Simulation summary

## PdMoO4 (palladium molybdenum oxide) (C2/c)
r2SCAN+U results
mean atomic volume: 16.2 Å³/atom

## Zn6SbBrO12 (R-3)
r2SCAN+rVV10 results
density: 5.93 g cm⁻³
E_compound − E_competing phases: 137 meV per atom
cohesive energy (E_coh): 3.57 eV/atom

## BeZn3PoTe3 (R3m)
HSE06 with spin-orbit coupling results
calculated VBM–CBM gap: 1.01 eV

## CaY4Sb4Te (I4/mmm)
r2SCAN meta-GGA results
calculated VBM–CBM gap: 0.00 eV

## SrRhGe3 (P4/nmm), (001) surface
r2SCAN meta-GGA results
remark: on the Sr side of (001), next to Ge and Sr
dissociation barrier of adsorbed H2 (r2SCAN): 0.35 eV
kinetic barrier to dissociative adsorption of H2 gas with the r2SCAN meta-GGA: 0.24 eV
r2SCAN energy of H2 fragments coadsorbed on neighboring sites: -0.13 eV
transition-state energy ETS for dissociative adsorption of H2 (r²SCAN): 0.24 eV

## Ta2Te3 (tantalum telluride) (R-3m)
r2SCAN meta-GGA results
calculated VBM–CBM gap: 0.26 eV

## intermetallic Mg2Pd6Be (Fm-3m)
r2SCAN meta-GGA results
mean atomic volume: 14.9 Å³/atom

## LiRuO2 (C2/m), (100) surface
r2SCAN meta-GGA results
surface energy γ: 0.95 J m-2